Simulation summary

r2SCAN run on Na₂CdGeS₄ (I-42m, no. 121) finished: K0 = 34 GPa
PET-OMAD-S (machine-learned potential) run on Sc₅YN₆ (P2/m, no. 10) finished: K0 = 193 GPa
HSE06 run on Rh₃CuAl₄ (P4/mmm, no. 123) finished: K0 = 186 GPa
PBEsol run on NbW₄VC₆ (P-6m2, no. 187) finished: K0 = 364 GPa
GAM run on Al2AsSb (P-4m2) finished: K0 = 52 GPa
PBEsol run on InAlGaAs₂P (Cm, no. 8) finished: K0 = 68 GPa
HSEsol run on La₃As₂Sb (P-3m1, no. 164) finished: K0 = 68 GPa
PET-OMAD-S (machine-learned potential) run on Ca₄GeS₅ (I4, no. 79) finished: K0 = 57 GPa